DFT results

Compound	Space group	System	Functional	Result
Ba2PdCu	R3m	-	HISS	calculated band gap 0.00 eV
NiSi2P3	Imm2, orthorhombic	+1% uniaxial strain parallel to [100]	DFT-r2SCAN	longest distance from P to its first shell of neighbours 2.275 Å; mean transverse strain -0.246 %
KAg2Cu3P2	R-3m	-	r2SCAN+rVV10	volume 18.1 Å³ per atom
HfVS2Te2	P-3m1, trigonal	-	PBEsol+DMFT	calculated band gap 0.00 eV